1. InGaZnO4 (amorphous), O atom (neighbours Ga at 1.87 Å (which has 4 O), Zn at 1.93 Å (4 O), In at 2.08 Å (5 O); 2.76 Å from the defect) at an O vacancy (charge +2; the missing O was bonded to 2 In and 1 Zn; nearest metals Zn at 2.0 Å, In at 2.1 Å, In at 2.3 Å, Zn at 2.7 Å and Zn at 3.1 Å), 1 eV broadening, energy scale calibrated to ZnO's measured peak: LAK with a full core hole on r2SCAN geometries (remark: such values missed their lab check; a learned potential made the glass) onset of the O K-edge absorption (where the cross-section reaches 0.25 Mb) 531.93 eV, centroid of the O K-edge absorption (over 528 to 548 eV) 538.44 eV, peak energy of the O K-edge absorption (1st of 3 peaks) 533.8 eV, peak energy of the O K-edge absorption (2nd of 3 peaks) 536.1 eV, peak energy of the O K-edge absorption (3rd of 3 peaks) 545.5 eV